DFT results

Pt<sub>2</sub>Cu<sub>2</sub>Mn (R-3m); HISS (remark: not the ground state); magnetic moment 0.92 μ_B/atom